DFT (r2SCAN) predicts that O3-type NaCrS2 [R-3m] has a magnetization M of 0.75 μB/atom. DFT-PBE predicts that a Nb₂CN(110) slab [P4/mmm, #123] (8.8 Å film) has a calculated bandgap of 0.00 eV. MACE-MPA-0 (machine-learned potential) gives Mg₂AlInP₂O₁₀ [P2₁, #4] an elastic-constant Debye temperature T_D of 424.5 K. DFT (LDA) predicts that a (101̄0)-oriented slab of zinc sulphide (about 10 Å thick) has an electron affinity χ of 4.19 eV. HSEsol gives Al substituting for Ge in β-Ge3N4 [P63/m] (16.7% Al) a calculated largest gap near E_F of 2.554 eV and a calculated E_gap (HOMO-LUMO) of 0.000 eV. DFT-PBEsol predicts that the V(O)× defect (next to 1 Ti) in tetragonal BTO [P4mm, #99] (30-atom cell) (remark: doubtful: the moment doesn't fit the electron count, so bands are partly filled on this k-mesh) has a total spin magnetic moment of the cell of 1.141 μB and a highest spin magnetic moment among all atomic sites of 0.087 μB. DFT-PBE gives an ordered Hf₀.₅Ti₀.₅Si(010) slab [P2₁/m, #11] (7.4 Å film) an electron work function of 3.75 eV. WC gives chromium tantalate [Pmn2₁, #31] a highest spin magnetic moment among all atomic sites of 2.814 μB.